## Hf2WRu3Si3 (space group Amm2)
PET-OMat-S (machine-learned potential) results
enthalpy of formation: -0.70 eV atom⁻¹

## ordered Ge0.2Sn0.8S1.4Se0.6 (space group P3m1)
DFT-LDA results
remark: doubtful: it includes the strain energy of another functional's geometry
enthalpy of formation: -0.41 eV atom⁻¹